Calculated properties

a (0001)-oriented Sr8AuN4 surface (R-3m) (terminated by a half-occupied layer of Au over 4 Sr) was studied in r2SCAN+rVV10, where its surface formation energy equals 0.55 J/m².
La on the Sr site (LaSr) in SrLaGaO4 (I4mm) was studied in r2SCAN with HSE06 band edges (remark: further charges may be stable), where its (+1/0) level relative to the valence band maximum equals 4.77 eV and its (+1/0) level's depth below the conduction band minimum equals 0.01 eV.
Within r2SCAN+U, the (110) surface of Ag2NiGaF7 (Imma) (ending in half a plane of F over F and F, from the bulk band edges) is found to have an ionization potential (IP) of 6.96 eV.
Within r2SCAN meta-GGA, Zn incorporated on the In sublattice neighboring F incorporated on the O sublattice (ZnIn–FO) in c-In2O3 is found to have a (+1/0) level relative to the valence band maximum of 0.21 eV.
Within r2SCAN meta-GGA, a (10-110)-oriented Ti5CN4 surface (R-3m) (terminated by Ti5CN4 over Ti5CN4) is found to have a work function of 2.99 eV.
Within r2SCAN meta-GGA, dilute B incorporated on the Ge sublattice (BGe) in ordered Sn0.125Ge0.875 (P-43m) is found to have an enthalpy of solution at saturation of 1.04 eV and a misfit volume ΔV of -23.9 Å³ per solute atom.
Within r2SCAN with HSE06 band edges, interstitial H in ZnO2 (Pa-3) is found to have an unpaired electron count at charge +1 of 0.00, an unpaired electron count at charge 0 of 1 and an unpaired electron count at charge -1 of 0.00.
Within r2SCAN meta-GGA, the (010) surface of Ag2HgGeO4 (Fmm2) (ending in half a plane of Ag over O) is found to have an outward relaxation of surface Ag atoms relative to the slab center of -0.72 Å.